Simulation summary

1. PbCaZr2O6 (space group P4/mmm, No. 123): DFT-LDA (remark: doubtful) mean electron effective mass 0.69 electron masses
2. HAlO2, freestanding sheet, +2.4% uniaxial strain in its plane, at right angles to a shortest lattice vector, other dimensions held: revPBE mean electron effective mass 0.54 electron masses
3. Cs3LuBr6 (space group Fm-3m), at 0.5 GPa: r2SCAN meta-GGA mean electron effective mass 0.39 electron masses
4. Rb2CsScF6 (space group I4/m, No. 87), -1.2% biaxial strain in the (110) plane: LAK mean electron effective mass 0.51 electron masses
5. ordered Ge1.5Si1.5N4 (space group Imm2, No. 44): PBEsol+D3 mean electron effective mass 0.37 electron masses
6. GaSe, freestanding sheet, +0.5% uniaxial strain along a shortest lattice vector: DFT-LDA mean electron effective mass 0.14 electron masses
7. InGaS2 (space group R3m): PBE+D3(BJ) mean electron effective mass 0.16 electron masses
8. ordered W0.75Mo0.25S0.5Se1.5 (space group Pm, No. 6), +1.5% uniaxial strain along [010]: PBE+D3(BJ) (remark: doubtful) mean electron effective mass 0.72 electron masses
9. Sr2SnS4 (space group Ama2), -2.4% biaxial strain in the (010) plane: GGA-PBEsol mean electron effective mass 0.44 electron masses
10. Sn3GeO4 (space group C2/m), at 1.5 GPa: rev-vdW-DF2 mean electron effective mass 0.35 electron masses
11. 2H-WSe2 (space group P63/mmc), +1.5% biaxial strain in the (0001) plane, other dimensions held: DFT-LDA mean electron effective mass 0.50 electron masses
12. Ba2ZrPbO6 (space group P4/mmm, No. 123), -1.2% biaxial strain in the (001) plane: GGA-PBEsol mean electron effective mass 0.21 electron masses
13. Cs2PbSnCl6 (space group P4/mmm, No. 123), +2.25% shear strain between [110] and [001]: GGA-PBE (remark: doubtful: the result may have an error that comes from the set-up or the analysis) mean electron effective mass 0.27 electron masses
14. ordered W0.5Mo0.5S1.5Te0.5 (space group P3m1, No. 156), +0.75% shear strain between [1-100] and [0001]: DFT-LDA (remark: doubtful) mean electron effective mass 0.57 electron masses
15. ScB2N3 (space group Amm2, No. 38): DFT-LDA (remark: doubtful: the gap is so narrow that the bands may be inverted) mean electron effective mass 1.02 electron masses
16. ZrO2 (space group Pca21, No. 29), -2% biaxial strain in the (001) plane: r2SCAN+rVV10 mean electron effective mass 1.16 electron masses
17. SiBr4 (space group P21/c, No. 14), -0.75% uniaxial strain along [001]: r2SCAN+rVV10 mean electron effective mass 0.68 electron masses
18. ordered Zr0.5Ti0.5S2 (space group P-4m2, No. 115): GGA-PBEsol (remark: doubtful: the gap is so narrow that the bands may be inverted) mean electron effective mass 0.10 electron masses
19. Si (space group I-43m, No. 217), at 1.5 GPa: SCC-DFTB (tight binding) mean electron effective mass 0.67 electron masses [expt.: Si (phase not stated) at ambient pressure: electron mass = 0.19 m_e (light electrons (smaller of two masses))]
20. ordered Hf0.25Zr0.75O2 (space group P-4m2, No. 115), +1.6% biaxial strain in the (001) plane, other dimensions held: r2SCAN meta-GGA mean electron effective mass 0.88 electron masses
21. AlBN2 (space group Pmc21), +1% uniaxial strain along [100]: r2SCAN meta-GGA mean electron effective mass 0.67 electron masses
22. ordered In0.5Al0.5Sb (space group P-4m2, No. 115), +1% biaxial strain in the (110) plane: revTPSS mean electron effective mass 0.05 electron masses
23. ordered SrHf0.5Ti0.5O3 (space group I4/m, No. 87), -1% biaxial strain in the (001) plane: GGA-PBEsol (remark: doubtful) mean electron effective mass 0.79 electron masses
24. half-Heusler ZrCoSb (space group F-43m, No. 216): GGA-PBEsol mean electron effective mass 1.68 electron masses